harmonic transition-state theory on RPBE//rev-vdW-DF2 predicts that the reaction CH3NC* + O* → CH2NC* + OH* on W(110) has a 200 °C forward rate constant per site at unit coverages, log10(k/s⁻¹) of -5.8, a 300 °C forward rate constant per site at unit coverages, log10(k/s⁻¹) of -2.6, a 400 °C forward rate constant per site at unit coverages, log10(k/s⁻¹) of -0.4 and a log₁₀(k_−1/s⁻¹), reverse step, per site with θ = 1 for each reacting adsorbate, T = 300 °C of 10.4. HSE06 (partly with r2SCAN force constants) + T-matrix and Boltzmann transport predicts that Si on Ga's site in wurtzite GaN (space group P63mc) (charge +1, no free-carrier scattering, 1e20 defects/cm³) (remark: the same calculation in r2SCAN missed its lab check on dopants that give free carriers; the defect's scattering is probably a little low) has an average inverse relaxation time for phonon-defect scattering at 1 THz (force-constant change ΔK only) of 0.0088 ns⁻¹, an average inverse relaxation time for phonon-defect scattering at 1.5 THz (force-constant change ΔK only) of 0.045 ns⁻¹, an average inverse relaxation time for phonon-defect scattering at 2 THz (force-constant change ΔK only) of 0.15 ns⁻¹, an average inverse relaxation time for phonon-defect scattering at 3 THz (force-constant change ΔK only) of 0.92 ns⁻¹, an average inverse relaxation time for phonon-defect scattering at 4 THz (force-constant change ΔK only) of 4.2 ns⁻¹ and an average inverse relaxation time for phonon-defect scattering at 6 THz (force-constant change ΔK only) of 27 ns⁻¹. RPBE ΔSCF on r2SCAN+rVV10 geometries gives an F atom (bonded to 2 Ru of the surface) of reacted SF6 (split into F3S (with no bond to the surface) and 3 × F (on Ru)) on Ru(0001), with a quarter layer of O in hcp hollows (2×2) (coverage 0.99 per nm²) (remark: not checked against measurements; other products may be lower) a chemical shift of the fluorine 1s binding energy relative to fluorine bonded to sulfur in SF6 vapour, corrected by adding the work function of the adsorbate-free surface of -6.64 eV. DFT-HSE06 gives a H interstitial neighboring F substituting for O in m-O2Zr (charge +1, spin 1/2, on the O site with 3 Zr at a mean 2.09 Å, about C1 symmetry, nucleus: O with 4 Zr at 2.11 to 2.31 Å, 2.11 Å from the atom with the most spin) (remark: this charge is never the stable one) an oxygen-17 hyperfine interaction tensor eigenvalue closest to zero of 6.32 MHz, a ¹⁷O principal hyperfine coupling constant (middle by magnitude) of 8.58 MHz, a ¹⁷O principal hyperfine coupling constant (largest in magnitude) of -14.9 MHz and a core spin-polarisation contribution to A_iso(¹⁷O) of 3.96 MHz. r2SCAN on r2SCAN+rVV10 geometries gives a surface O atom (bonded to 3 Hf; 1.7 Å below the surface's top heavy atom; one of 4 alike) of hydroxylated monoclinic HfO2 (001) facet with 7.6 μ-OH groups per nm² a net Bader charge of the oxygen atom in the ground state of -1.32 e and a q_Bader(O) with the core hole (hole charge included) of -0.79 e. ωB97M-V//ωB97X-D3(BJ) predicts that the gas-phase dissociation InMe3(OH2)⁺ → InMe2(OH2)⁺ + CH3 (remark: not checked against measurements) has a 0 K dissociation energy of 0.42 eV. DD-RSH-CAM predicts that Pt substituting for Mo in molybdenite (MoS2) (space group P63/mmc, hexagonal) has a FWHM at 300 K of the luminescence from electron capture by a centre of charge 0 of 0.21 eV. DFT-r2SCAN gives a Zn atom (bonded to 4 O; 3.97 Å from the defect) at an O vacancy holding one H (charge -1; as H on metal; the missing O was bonded to 1 In and 3 Zn; nearest metals Zn at 1.6 Å, Zn at 1.8 Å, In at 2.0 Å, Zn at 2.1 Å and Zn at 3.5 Å) in amorphous In-Ga-Zn-O (In:Ga:Zn = 1:1:4) (remark: not checked against measurements; a learned potential made the glass; it may ionize in a larger cell; metals trap two of the electrons, and in HSE06 such forms are almost never as stable as charge +1; without the cell's charged background, about 0.2 eV higher per unit of positive charge; with the core hole its sign may differ) a Zn 1s binding energy shift in the initial-state approximation, relative to the Zn mean in the pristine film of 0.30 eV and an initial-state ΔBE(Zn 1s) vs. the same atom without the defect of -0.16 eV. optB88-vdW//rev-vdW-DF2 predicts that the reaction Mo(PhEt)2* → Mo(cyclo[C(CHCH3)CHCHCHCHCH])(PhEt)* + H* on Mo(321) (PhEt: ethylbenzene) (remark: the same calculation in rev-vdW-DF2 missed its lab check) has an activation energy from the adsorbed reactant of 0.51 eV and a transition-state energy referenced to the vapour-phase reactant of -5.02 eV. transition-state theory on r2SCAN+rVV10 predicts that the reaction O-H* + MoCp2H2 → O-MoH2(C5H5)* + CpH (MoCp2H2 = bis(cyclopentadienyl)dihydridomolybdenum) at a full inhibitor layer of acetic acid (bound by AcOH + OH* → C2H3O2* + H2O; 5.4 per nm²), less one molecule per cell, on amorphous Al2O3 surface with an OH density of 7.2 nm⁻² (1.11 nm² supercell, gas pressure 10 Pa) (remark: not checked against measurements; a higher saddle may lie on the way; an unconfirmed saddle; one patch of a glass that a learned potential made; the reference layer relaxed to a lower form; the slab has a lower form; with estimated vibrations) has a log₁₀ of the Arrhenius prefactor for the surface reaction starting from the adsorbed state, in s⁻¹, at 250 °C of 12.3 and a log10 of the first-order rate constant for reaction of the adsorbed species, in s⁻¹, at 250 °C of -24.6. ωB97M-V//ωB97X-D3(BJ) predicts that the gas-phase ion-pair formation e⁻ + Zr(MeCp)2(OMe) → Zr(MeCp)(OMe)⁺ + MeCp⁻ + e⁻ (remark: not checked against measurements) has a thermochemical threshold at 0 K of 8.37 eV. r2SCAN + a Boltzmann size-effect model predicts that AlCu2Ti (space group Fm-3m, cubic) (single-crystalline, specularity parameter p = 0, average over crystal orientations) (remark: not checked against measurements; its bulk resistivity comes from a calculation that missed its lab check) has a resistivity of a 5 nm wide square wire at 295 K of 38.3 μΩ-cm, a resistivity of a 10 nm wide square wire at 295 K of 26.4 μΩ-cm, a resistivity of a 20 nm wide square wire at 295 K of 20.6 μΩ-cm and a resistivity of a 50 nm wide square wire at 295 K of 17.4 μΩ-cm. transition-state theory on r2SCAN+rVV10 predicts that a single adsorbed Cu atom on Cu(111) surface-alloyed with Zr to 25% of the top layer (remark: not checked against measurements; the added element's arrangement is assumed; the prefactor is assumed, and may be tenfold off) has an exchange frequency per pathway with a surface atom at 25 °C of 0.44 s⁻¹, an exchange frequency per pathway with a surface atom at 100 °C of 190 s⁻¹, an exchange frequency per pathway with a surface atom at 250 °C of 190000 s⁻¹ and an exchange frequency per pathway with a surface atom at 400 °C of 8.5e+06 s⁻¹. PBEsol on r2SCAN+rVV10 geometries predicts that a rocksalt MgO/CaO (110) superlattice (3 and 1 cation planes in turn, stress-free, space group Pmmm, pseudocubic axes a ≤ b) (remark: not checked against measurements) has an avg. Mg Born effective charge (BEC, aa component) of 2.02 e, an average Mg Born charge Z* parallel to b of 2.02 e, an average c-axis Born charge of magnesium of 2.03 e, an avg. Ca Born effective charge (BEC, aa component) of 2.28 e, an average Ca Born charge Z* parallel to b of 2.28 e and an average c-axis Born charge of calcium of 2.41 e. r2SCAN-D4//PBE0-D3(BJ) predicts that the gas-phase reaction Ge(NiPr2)4 → Ge(NHiPr)(NiPr2)3 + propene (remark: not checked against measurements) has a ΔrH(298 K) of 10.3 kJ/mol. rev-vdW-DF2 gives Al(CH3)BrCl(ads) → Al(CH3)Br(ads) + Cl(ads) on Al-terminated Al3Ti(110) (remark: this method puts whole depositions too far uphill) a ΔEr (each adsorbed species calculated separately) of 0.20 eV. r2SCAN with semicore states gives a Ga atom (bonded to 4 O at 1.82 to 1.89 Å) in gallium zinc oxide (amorphous, 2 Ga per 1 Zn) (pristine, quenched model 1) (remark: such values missed their lab check; a learned potential made the glass; the sign means little, as η is near 1) a ⁷¹Ga quadrupolar coupling constant C_Q of 16.9 MHz. LDA on r2SCAN geometries predicts that slip by 1/2[1-10] on the (111) plane in C (space group Fd-3m, cubic) (shuffle set, free-hole concentration of 2×10²⁰ cm⁻³) (remark: not checked against measurements) has an unstable stacking fault energy γ_usf with relaxation only normal to the slip plane of 9986 mJ/m². DFT (LDA) gives vacancy-compensated Sc-doped Pca2₁ Hf0.5Zr0.5O2, Sc on 6.25% of cation sites and vacancies on 1.56% of O sites ((001) layer biaxially strained by -1%, one Hf15Zr15Sc2O63 quasirandom cell, no configurational averaging) (remark: not checked against measurements) a mean static relative permittivity at constant strain of 22.0, an out-of-plane static relative permittivity of the film, strain-clamped of 23.6, a tr(ε∞)/3 of 5.28, an εaa(0) at fixed strain, a being the long axis of 19.2, a clamped static relative permittivity along b of 23.2 and a static relative permittivity εr along the polar c-axis at constant strain of 23.6. DFT-r2SCAN predicts that a vacant Al site neighboring Be substituting for Al in 2H-AlN (net spin moment: 1 μB for charge -1, 0 μB for charge -2) (remark: the spin is unsure; may be a broken-symmetry spin state; the pair isn't bound at some charges; such barriers missed their lab check, and real ones can be far lower) has a Marcus barrier for valence-band hole capture by the -2 charge state of 0.85 eV. DFT-r2SCAN gives an O atom (bonded to 2 In and 1 Ga; to 3 In and 1 Ga without the defect; 3.64 Å from the defect) at interstitial H (charge -1; as a hydroxyl; nearest metals Zn at 2.2 Å, In at 2.4 Å, In at 2.6 Å, In at 2.7 Å and Ga at 3.0 Å) in amorphous In-Ga-Zn-O (In:Ga:Zn = 3:1:2) (remark: not checked against measurements; a learned potential made the glass; metals trap two of the electrons, and in HSE06 such forms are almost never as stable as charge +1; without the cell's charged background, about 0.2 eV higher per unit of positive charge; with the core hole its sign may differ) an O 1s binding energy shift in the initial-state approximation, relative to the O mean in the pristine film of -0.48 eV and an initial-state ΔBE(O 1s) vs. the same atom without the defect of -0.47 eV. PBEsol (partly with r2SCAN force constants) + T-matrix and Boltzmann transport predicts that Al on Zn's site in ZnInGaO4 (space group R3m) (ordered model, charge +1, no free-carrier scattering, 1e20 defects/cm³, averaged over directions) (remark: the same calculation in r2SCAN missed its lab check on dopants that give free carriers; the defect's scattering is probably a little low; the real, disordered material conducts heat much less well; probably a little high, from the phonon mesh) has a decrease in the lattice contribution to the thermal conductivity at 300 K of 8.5 % and a 300 K thermal resistivity rise due to defects of 4.0 m K/kW. r2SCAN+rVV10 predicts that a free-standing (001) slab of monoclinic (P21/c) Hf0.5Zr0.5O2 with 8 cation layers (Hf and Zr occupying alternate planes, relaxed in-plane cell vectors, as-cleaved areas used, adsorbate-free) (remark: not checked against measurements; the k-mesh can miss a band edge) has a depth of the valence band maximum below the higher of the two surface vacuum levels of 7.67 eV, an ionization energy of the surface with the lower vacuum level of 7.49 eV, an electron affinity (EA) at the higher-vacuum-level face of 3.61 eV, a χ (surface with lower E_vac) of 3.43 eV and a calculated bandgap energy (counting any surface states) of 4.1 eV. ωB97X-D3(BJ) gives gaseous P(vinyl)⁺ (doublet, rearranged, cation of: vinylphosphorus) a vibrational zero-point energy of 1.138 eV, a lowest harmonic frequency of 180 cm⁻¹ and a highest harmonic frequency of 3251 cm⁻¹. rev-vdW-DF2 gives atomic carbon adsorbed as a layer on Si-terminated Mo3Si(110) (in-plane cell area 1.35 nm²) (remark: the surface itself rearranges) a WF at 8.9 per nm² of 4.73 eV, a mean Bader partial charge summed over each adsorbate, at 8.9 adsorbates per square nanometer of -1.79 e, a WF at 9.6 per nm² of 4.70 eV, a mean Bader partial charge summed over each adsorbate, at 9.6 adsorbates per square nanometer of -1.74 e, a WF at 10.3 per nm² of 4.69 eV and a mean Bader partial charge summed over each adsorbate, at 10.3 adsorbates per square nanometer of -1.77 e. RPBE on rescaled r2SCAN geometries predicts that a free-standing 0.78 nm diameter [110] nanowire of RuSi (space group Pm-3m) (16 atoms per repeat, as Ru8Si8) (remark: not checked against measurements) has an excess energy with respect to bulk at 0 K of 0.836 eV/atom and a (E − E_bulk)/A at 0 K (A the nominal surface area) of 2.07 J/m^2. ωB97M-V//ωB97X-D3(BJ) gives gaseous W(NH3) (name: amminetungsten) a W 6s component of the MO hosting the attached electron after dissociation of the anion of 89 %, an excess-electron MO character beyond the occupied free-atom AO shells in the dissociated anion of 9 % and a spatial extent (rms radius) of the excess-electron orbital in the fragmented anion of 2.5 angstrom. DFT-r2SCAN gives As on C's site in Si2CN4 (space group Aea2) an As–N nearest-neighbour bond length for charge 0 of 1.68 angstrom, an arsenic displacement from the lattice site in the 0 charge state of 0.72 angstrom, an As–N nearest-neighbour bond length for charge -1 of 1.72 angstrom and an arsenic displacement from the lattice site in the -1 charge state of 0.80 angstrom. RPBE on r2SCAN+rVV10 geometries predicts that a RuAl/ZrO2/RuAl capacitor (polar Pca2_1 (001) film, (110) electrodes, short-circuited) (monodomain ferroelectric 8 cation layers thick, CsCl-phase RuAl strained to be commensurate with it, sharp interfaces, zero of polarization at cubic fluorite) (remark: the same calculation in r2SCAN+rVV10 missed its lab check; includes any change in the interface's bonding) has an electron barrier with polarization pointing away from the electrode minus that with it pointing toward the electrode of -0.18 eV. DFT-r2SCAN gives an O atom (bonded to 3 In and 1 Zn; 3.45 Å from the defect) at interstitial H (charge -1; as a hydroxyl; nearest metals Zn at 2.3 Å, Zn at 2.6 Å, Zn at 2.6 Å, Zn at 2.6 Å and Zn at 2.7 Å) in indium zinc oxide (amorphous, 1 In per 2 Zn) (remark: such values missed their lab check; a learned potential made the glass; it may ionize in a larger cell; metals trap two of the electrons, and in HSE06 such forms are almost never as stable as charge +1) a ¹⁷O quadrupolar coupling constant C_Q of 2.37 MHz and an asymmetry parameter of the nuclear quadrupole interaction of 0.69. DFT-r2SCAN predicts that CoSi2 (space group Fm-3m, cubic) (cubic fluorite phase, isotropic in-plane tensile strain in (100), stress-free along the normal) has a relative volume change at 12% biaxial strain of 14.7 %. a collision-limit estimate on ωB97M-V//PBE0-D3(BJ) gives the gas-phase reaction Zr(NHtBu)(NMe2)3 → Zr(NMe2)3 + NHtBu (remark: not checked against measurements) a common logarithm of an upper bound on the high-pressure-limit rate constant in s⁻¹ at 200 °C of -24.6, a common logarithm of an upper bound on the high-pressure-limit rate constant in s⁻¹ at 300 °C of -16.8 and a common logarithm of an upper bound on the high-pressure-limit rate constant in s⁻¹ at 400 °C of -11.4.